Simulation summary

[G₀W₀@r2SCAN] SnGaTi₄ [P-6m2]: lifetime of electrons at 2 eV by G0W0 = 3.7 fs, inelastic mean free path of electrons at 2 eV by G0W0 = 0.73 nm, inelastic mean free path of electrons at 5 eV by G0W0 = 0.4 nm, lifetime of holes at 2 eV by G0W0 = 3.5 fs, inelastic mean free path of holes at 2 eV by G0W0 = 0.8 nm